Simulation summary

## reaction Ru(cymene)(chd)* + O* → Ru(cyclo[C(CH(CH3)2)CHCHC(CH2)CHCH])(chd)* + OH* on Ru(0001) precovered with 5.0 O per nm², 1.59 nm² cell, chd: 1,3-cyclohexadiene, cymene: p-cymene
harmonic transition-state theory on optB88-vdW//rev-vdW-DF2 results
remark: the same calculation in rev-vdW-DF2 missed its lab check on clean surfaces' barriers; may be too fast, as any rise to the separated fragments isn't counted
log10 of the forward rate coefficient in s⁻¹ per surface site at 200 °C, for unit coverages of the reactants: -2.4
log10 of the forward rate coefficient in s⁻¹ per surface site at 300 °C, for unit coverages of the reactants: 0.2
log10 of the forward rate coefficient in s⁻¹ per surface site at 400 °C, for unit coverages of the reactants: 2.0

## Al(acac)(CH₃)* → Al(acac)* + CH₃* on the Rh(100) surface, acac: acetylacetonate
harmonic transition-state theory on RPBE//rev-vdW-DF2 results
log10 of the rate constant of the forward reaction in s⁻¹ at 200 °C: 3.2
log10 of the rate constant of the forward reaction in s⁻¹ at 300 °C: 4.7
log10 of the rate constant of the forward reaction in s⁻¹ at 400 °C: 5.8
log10 of the backward rate constant in site⁻¹ s⁻¹ at 300 °C and unit coverages: 8.9

## the reaction IrF* → Ir* + F* on Ir(111) precovered with 3.9 N per nm², 1.03 nm² cell
harmonic transition-state theory on r2SCAN+rVV10//rev-vdW-DF2 results
remark: the same calculation in rev-vdW-DF2 missed its lab check on clean surfaces' barriers
log10 of the rate constant of the forward reaction in s⁻¹ at 200 °C: -3.3
log10 of the rate constant of the forward reaction in s⁻¹ at 300 °C: -0.5
log10 of the rate constant of the forward reaction in s⁻¹ at 400 °C: 1.4
log10 of the backward rate constant in site⁻¹ s⁻¹ at 300 °C and unit coverages: 10.4

## bond-breaking step that turns adsorbed RuF₃ into adsorbed RuF₂ plus fluorine adatom on Al/Ru-terminated RuAl(110)
harmonic transition-state theory on RPBE//rev-vdW-DF2 results
remark: further bonds break past the saddle
log10 of the rate constant of the forward reaction in s⁻¹ at 200 °C: 8.8
log10 of the rate constant of the forward reaction in s⁻¹ at 300 °C: 9.7
log10 of the rate constant of the forward reaction in s⁻¹ at 400 °C: 10.4
log10 of the backward rate constant in site⁻¹ s⁻¹ at 300 °C and unit coverages: 8.9

## reaction Ni(CH2CHCH2)(Cp)* → Ni(CH2CHCH)(Cp)* + H* on Al/Ni-terminated NiAl(110) precovered with 5.3 CH3 per nm², simulation cell of 0.94 nm² in the surface plane
harmonic transition-state theory on r2SCAN+rVV10//rev-vdW-DF2 results
remark: the same calculation in rev-vdW-DF2 missed its lab check on clean surfaces' barriers; may be too fast, as any rise to the separated fragments isn't counted
log10 of the rate constant of the forward reaction in s⁻¹ at 200 °C: 2.1
log10 of the rate constant of the forward reaction in s⁻¹ at 300 °C: 3.9
log10 of the rate constant of the forward reaction in s⁻¹ at 400 °C: 5.2
log10 of the unblocked reaction probability per gas-surface encounter at 300 °C (no blocking by the layer): -7.1

## reaction MoHCp(CO)3* → MoCp(CO)3* + H* on Mo(110) precovered with 1.7 (Cp) per nm², simulation cell of 1.75 nm² in the surface plane
harmonic transition-state theory on r2SCAN+rVV10//rev-vdW-DF2 results
remark: the same calculation in rev-vdW-DF2 missed its lab check on clean surfaces' barriers; an adsorbed state may be short-lived; it may split as it lands; may be too fast, as any rise to the separated fragments isn't counted
log10 of the rate constant of the forward reaction in s⁻¹ at 200 °C: 13.0
log10 of the rate constant of the forward reaction in s⁻¹ at 300 °C: 13.1
log10 of the rate constant of the forward reaction in s⁻¹ at 400 °C: 13.0

## SiI₃-elimination step cyclo[C(CH₃)(SiI₃)CHCHCHCH]* → (MeCp)* + SiI₃* on an Si-terminated HfSi(210) slab (cell axes ordered b < c < a)
harmonic transition-state theory on optB88-vdW//rev-vdW-DF2 results
remark: the same calculation in rev-vdW-DF2 missed its lab check on barriers; an adsorbate has partly split; it probably has a faster way to split; further bonds break past the saddle
log10 of the rate constant of the forward reaction in s⁻¹ at 200 °C: 9.1
log10 of the rate constant of the forward reaction in s⁻¹ at 300 °C: 9.9
log10 of the rate constant of the forward reaction in s⁻¹ at 400 °C: 10.5
log10 of the backward rate constant in site⁻¹ s⁻¹ at 300 °C and unit coverages: -7.5

## the reaction SiI3CH3* → SiI2CH3* + I* on Mo/Si-terminated tetragonal MoSi2(110)
harmonic transition-state theory on r2SCAN+rVV10//rev-vdW-DF2 results
remark: the same calculation in rev-vdW-DF2 missed its lab check on barriers; the saddle has no imaginary mode on a rigid slab; the barrier may be too low, as DFT didn't follow the whole path; an earlier saddle may be higher
log10 of the rate constant of the forward reaction in s⁻¹ at 200 °C: 9.4
log10 of the rate constant of the forward reaction in s⁻¹ at 300 °C: 10.0
log10 of the rate constant of the forward reaction in s⁻¹ at 400 °C: 10.4
log10 of the backward rate constant in site⁻¹ s⁻¹ at 300 °C and unit coverages: 2.9
log10 of the reactive sticking coefficient at 300 °C: 0.0

## reaction Ni(iPr-dad)2* → Ni(CH3CH(CH3)NCHCHNC(CH3)CH3)(iPr-dad)* + H* on Ni/Si-terminated NiSi(010) (axes b < a < c), iPr-dad: 1,4-diisopropyl-1,4-diazabutadiene
harmonic transition-state theory on r2SCAN+rVV10//rev-vdW-DF2 results
remark: the same calculation in rev-vdW-DF2 missed its lab check on barriers
log10 of the rate constant of the forward reaction in s⁻¹ at 200 °C: 2.4
log10 of the rate constant of the forward reaction in s⁻¹ at 300 °C: 4.4
log10 of the rate constant of the forward reaction in s⁻¹ at 400 °C: 5.7
log10 of the backward rate constant in site⁻¹ s⁻¹ at 300 °C and unit coverages: -5.2
log10 of the reactive sticking coefficient at 300 °C: 0.0

## Ti(C₆H₆)₂* → Ti(C₆H₆)* + C₆H₆* step on Si-terminated C54 TiSi₂(111) at a N(CH₃)₂ pre-coverage of 3.9 nm⁻², simulation cell of 1.82 nm² in the surface plane
harmonic transition-state theory on RPBE//rev-vdW-DF2 results
remark: the barrier may be too high, as the path starts above the reactants' lowest state; the layer rearranges into a higher form than its reference, and a lower one may exist; the search may have missed a lower arrangement of the layer; DFT didn't follow the whole path; may be too fast, as any rise to the separated fragments isn't counted; the reactant is unbound in this method, so this means little
log10 of the rate constant of the forward reaction in s⁻¹ at 200 °C: -27.5
log10 of the rate constant of the forward reaction in s⁻¹ at 300 °C: -20.8
log10 of the rate constant of the forward reaction in s⁻¹ at 400 °C: -16.0

## the reaction SiH2I2* → SiHI2* + H* on Si-terminated CoSi2(111) precovered with 2.7 Me-amd per nm², 1.49 nm² cell, Me-amd: N,N'-dimethylacetamidinate
harmonic transition-state theory on optB88-vdW//rev-vdW-DF2 results
remark: the same calculation in rev-vdW-DF2 missed its lab check on clean surfaces' barriers; the layer has a lower arrangement that the search missed; the barrier may be too low, as DFT didn't follow the whole path
log10 of the rate constant of the forward reaction in s⁻¹ at 200 °C: 7.7
log10 of the rate constant of the forward reaction in s⁻¹ at 300 °C: 8.5
log10 of the rate constant of the forward reaction in s⁻¹ at 400 °C: 9.1
log10 of the unblocked reaction probability per gas-surface encounter at 300 °C (no blocking by the layer): -0.6

## reaction Cu(Me-amd)* → Cu(CH3NC(CH3)NCH2)* + H* on Al-terminated θ-CuAl2(001) precovered with 2.2 Me-amd per nm², 1.83 nm² cell, Me-amd: N,N'-dimethylacetamidinate
harmonic transition-state theory on optB88-vdW//rev-vdW-DF2 results
remark: the same calculation in rev-vdW-DF2 missed its lab check on clean surfaces' barriers; the surface itself rearranges; it may split as it lands; the layer has a lower arrangement that the search missed; the layer rearranges into a higher form than its reference, and a lower one may exist; may be too fast, as any rise to the separated fragments isn't counted
log10 of the rate constant of the forward reaction in s⁻¹ at 200 °C: -5.9
log10 of the rate constant of the forward reaction in s⁻¹ at 300 °C: -2.6
log10 of the rate constant of the forward reaction in s⁻¹ at 400 °C: -0.2

## reaction Si2H6* + F* → SiH3SiH2* + HF* on Ru/Si-terminated CsCl-type RuSi(110) precovered with 12.3 F per nm², simulation cell of 0.97 nm² in the surface plane
harmonic transition-state theory on rev-vdW-DF2 results
remark: this method missed its lab check on clean surfaces' barriers; the surface itself rearranges; the layer rearranges into a lower form than its reference; an adsorbed state may be short-lived; it may split as it lands; the layer has a lower arrangement that the search missed; may include a further rebuilding of the surface; only an estimate, as no saddle converged
log10 of the forward rate coefficient in s⁻¹ per surface site at 200 °C, for unit coverages of the reactants: -1.5
log10 of the forward rate coefficient in s⁻¹ per surface site at 300 °C, for unit coverages of the reactants: 0.6
log10 of the forward rate coefficient in s⁻¹ per surface site at 400 °C, for unit coverages of the reactants: 2.0